Simulation summary

OsAl (No. 221), N bound to the Al vacancy, 2 Al and 3 Os around N, one Os hop giving V_Os + Os_Al, vacancy E_f included, relative to N in N2(g) and removed Al in its elemental phase | RPBE on rescaled r2SCAN geometries (remark: not checked against measurements) | solution energy E_sol excluding zero-point energy 3.61 eV | E_sol incl. r2SCAN ZPE 3.65 eV
an extra Al atom in amorphous Ni50Ta50, relaxed from the largest voids, mean over sites | RPBE on r2SCAN geometries (remark: not checked against measurements; a learned potential made the glass) | insertion energy relative to bulk Al -0.02 eV | solution energy at the saddle point of the lowest-barrier hop, relative to bulk Al 1.04 eV
B- and P-doped silica glass with B:P:Si = 3:2:14 (simulated as Si28B6P4O75), one Ar atom, lowest-energy interstitial site of one cell, centre 3.11 Å from the nearest pristine host atom, shortest contact with the host Ar···O 3.14 Å | rev-vdW-DF2 on r2SCAN+rVV10 geometries (remark: not checked against measurements; the glass is a bond-switching model) | ΔE_sol (free gas → dissolved state, negative if exothermic) -0.17 eV
TiSi2 (Fddd), interstitial B, most stable site, B next to 4 Si and 2 Ti, B taken from α-rhombohedral B | r²SCAN (remark: not checked against measurements) | solution energy E_sol excluding zero-point energy 0.62 eV
titanium trialuminide (No. 139), O bound to the Ti vacancy, O neighbouring 3 Al and 1 Ti, vacancy creation included, O from H2O precursor giving off H2, Ti removed to its elemental phase | PBEsol on rescaled r2SCAN geometries (remark: not checked against measurements) | solution energy E_sol excluding zero-point energy 1.99 eV | E_sol incl. r2SCAN ZPE 1.76 eV
ZrO2 in the amorphous state, one N2 molecule, lowest-energy interstitial site of one cell, centre 2.06 Å from the nearest pristine host atom, shortest contact with the host N···O 2.41 Å | r2SCAN+rVV10 (remark: not checked against measurements; a learned potential made the glass; bonds of the glass change; for the intact gas, which may also react with the glass) | ΔE_sol (free gas → dissolved state, negative if exothermic) 1.07 eV | zero-point energy correction to the solution energy 0.07 eV
titanium nitride (No. 225), interstitial F atom (F_{i}), F absorbed from F2 gas into its preferred site, coordinated to 4 Ti and 4 N | PBEsol on rescaled r2SCAN geometries (remark: not checked against measurements) | solution energy E_sol excluding zero-point energy 2.75 eV | E_sol incl. r2SCAN ZPE 2.82 eV
amorphous SiO2, one HCl molecule, at one cell's lowest site, centred 3.11 Å from the nearest atom of the undisturbed glass, closest contact H to O 1.85 Å | r2SCAN on r2SCAN+rVV10 geometries (remark: not checked against measurements; a learned potential made the glass) | ΔE_sol (free gas → dissolved state, negative if exothermic) -0.16 eV
an extra Ir atom in amorphous SiO2, charge -1, Fermi level at mid-gap, mean over cells' lowest sites | PBEsol on r2SCAN geometries (remark: not checked against measurements; a learned potential made the glass) | insertion energy relative to bulk Ir 5.97 eV | solution energy relative to an isolated Ir atom -2.40 eV
threefold-coordinated (sp²) amorphous BN, one HCl molecule, lowest-energy interstitial site of one cell, centre 3.07 Å from the nearest pristine host atom, shortest contact with the host H···N 1.77 Å | r2SCAN+rVV10 (remark: not checked against measurements; the glass is a bond-switching model; for the intact gas, which may also react with the glass) | ΔE_sol (free gas → dissolved state, negative if exothermic) -0.62 eV | zero-point energy correction to the solution energy 0.05 eV
an extra Ta atom in amorphous WSi2, relaxed from the largest voids, mean over sites | r²SCAN (remark: not checked against measurements; a learned potential made the glass) | insertion energy relative to bulk Ta -0.47 eV
added Al atom in a-Si2N2O, q = 0, ensemble mean over amorphous models, lowest-energy site in each | HSE06 on r2SCAN geometries (remark: not checked against measurements; a learned potential made the glass; charge or spin leaves the guest in some cells; the guest binds to a flaw of the glass in some cells; the glass settled further in some cells) | solution energy relative to an isolated Al atom -3.09 eV
an extra Sb atom in fluorosilicate glass (SiOF) with 7% F, charge -1, Fermi level at mid-gap, mean over cells' lowest sites | r2SCAN+rVV10 on r2SCAN geometries (remark: not checked against measurements; the glass is a bond-switching model) | insertion energy relative to bulk Sb 4.78 eV | solution energy relative to an isolated Sb atom 1.99 eV
excess In atom dissolved in porous OSG (SiCOH) at two methyl groups per three Si, +1 charge state, Fermi level at the middle of the gap, averaged over supercells using the most stable site in each | HSE06 on r2SCAN geometries (remark: not checked against measurements; the glass is a bond-switching model) | solution energy relative to an isolated In atom -1.60 eV
ditantalum nitride (No. 162), interstitial Ti atom (Ti_{i}) | optB86b-vdW on r2SCAN geometries (remark: not checked against measurements; a lower, disordered structure isn't counted) | E_sol(Ti) vs. bulk Ti 6.75 eV
SiN:H (amorphous, H content 20 at.%, model Si44N62H26), one Ne atom, lowest-energy interstitial site of one cell, centre 2.12 Å from the nearest pristine host atom, shortest contact with the host Ne···H 2.16 Å | r2SCAN on r2SCAN+rVV10 geometries (remark: not checked against measurements; the glass is a bond-switching model) | ΔE_sol (free gas → dissolved state, negative if exothermic) 0.10 eV
SiO2 (amorphous, Si:OH = 6:1, model formula Si36O75H6), one CO molecule, lowest-energy interstitial site of one cell, centre 3.27 Å from the nearest pristine host atom, shortest contact with the host C···O 3.13 Å | rev-vdW-DF2 on r2SCAN+rVV10 geometries (remark: not checked against measurements; the glass is a bond-switching model) | ΔE_sol (free gas → dissolved state, negative if exothermic) -0.32 eV
SiOCN (amorphous, 11 at% H, model formula Si40O40N18C10H14), one HCl molecule, lowest-energy interstitial site of one cell, centre 2.7 Å from the nearest pristine host atom, shortest contact with the host H···O 1.74 Å | r2SCAN on r2SCAN+rVV10 geometries (remark: not checked against measurements; the glass is a bond-switching model; for the intact gas, which may also react with the glass) | ΔE_sol (free gas → dissolved state, negative if exothermic) -0.37 eV
ruthenium aluminide (No. 221), Si substitutional on Ru (Si_{Ru}) | r²SCAN (remark: not checked against measurements) | heat of solution of silicon (references: bulk Si and bulk Ru) 0.63 eV
added Cu atom in a-ZrSiO4, +2 charge state, Fermi level at the middle of the gap, averaged over supercells using the most stable site in each | DD-PBE0 on r2SCAN geometries (remark: not checked against measurements; a learned potential made the glass) | solution energy relative to an isolated Cu atom -2.91 eV
vanadium (No. 229), interstitial N atom (N_{i}), lowest-energy site, N coordinated by 6 V, N from NH3 with H2 released | PBEsol on rescaled r2SCAN geometries (remark: the same calculation in r2SCAN missed its lab check on heats of solution; run without spin, though r2SCAN would give the crystal moments) | solution energy E_sol excluding zero-point energy -2.01 eV | E_sol incl. r2SCAN ZPE -2.41 eV
added Cu atom in a-W50Si20N30, largest-void insertion with ionic relaxation, mean of the per-site values | PBEsol on r2SCAN geometries (remark: not checked against measurements; a learned potential made the glass; the glass settled further at some sites) | insertion energy relative to bulk Cu 0.56 eV
added aluminum atom in amorphous SiO2 of normal density made by bond switching, q = 0, ensemble mean over amorphous models, lowest-energy site in each | DD-PBE0 on r2SCAN geometries (remark: not checked against measurements; the glass is a bond-switching model) | solution energy relative to an isolated Al atom -1.48 eV
amorphous Si4O5N2, one Cl2 molecule, at one cell's lowest site, centred 2.89 Å from the nearest atom of the undisturbed glass, closest contact Cl to O 3.02 Å | PBE0-D3(BJ) on r2SCAN+rVV10 geometries (remark: not checked against measurements; a learned potential made the glass; for the intact gas, which may also react with the glass) | ΔE_sol (free gas → dissolved state, negative if exothermic) -0.49 eV
Ti2AlC (No. 194), H bound to the Al vacancy, H coordinated by 3 Ti, vacancy formation energy included, H referenced to H2 gas and removed Al to elemental Al | RPBE on rescaled r2SCAN geometries (remark: not checked against measurements) | solution energy E_sol excluding zero-point energy 2.00 eV | E_sol incl. r2SCAN ZPE 2.06 eV
an extra Sn atom in amorphous W2C, relaxed from the largest voids, mean over sites | r²SCAN (remark: not checked against measurements; a learned potential made the glass) | insertion energy relative to bulk Sn 2.38 eV
an extra La atom in amorphous SiBCN with 8% H, charge +1, Fermi level at mid-gap, mean over cells' lowest sites | r²SCAN (remark: not checked against measurements; the glass is a bond-switching model; the guest binds to a flaw of the glass in some cells; the glass settled further in some cells) | insertion energy relative to bulk La -3.40 eV | solution energy relative to an isolated La atom -7.33 eV
added Rh atom in a-HfO2, +1 charge state, Fermi level at the middle of the gap, averaged over supercells using the most stable site in each | HSE06 on r2SCAN geometries (remark: not checked against measurements; a learned potential made the glass; the glass settled further in some cells) | solution energy relative to an isolated Rh atom -3.23 eV
titanium silicon carbide (No. 194), Al substitutional on Ti (Al_{Ti}), most stable of the symmetry-inequivalent sites | r²SCAN (remark: not checked against measurements) | heat of solution of aluminum (references: bulk Al and bulk Ti) 2.33 eV
TiTaN2 (I41/amd), Ni on Ta's site, an ordered alloy | PBEsol on r2SCAN geometries (remark: not checked against measurements) | heat of solution of nickel (references: bulk Ni and bulk Ta) 2.48 eV
Cu interstitial in a-SiOCN with 11% H, +1 charge state, Fermi level at the middle of the gap, averaged over supercells using the most stable site in each | PBEsol on r2SCAN geometries (remark: not checked against measurements; the glass is a bond-switching model) | insertion energy relative to bulk Cu 1.97 eV | solution energy relative to an isolated Cu atom -2.11 eV
Ti2AlN (No. 194), W substitutional on Al (W_{Al}) | RPBE on r2SCAN geometries (remark: not checked against measurements) | heat of solution of tungsten (references: bulk W and bulk Al) 1.60 eV